Simulation summary

compound & symmetry & method & product of resistivity and electron mean free path along the least favourable axis [×10⁻¹⁶ Ω m²] & spin polarization P of the electric current [%] \\
\hline
CoIrGaAl & No. 99 & r²SCAN & 21.1 & 1 \\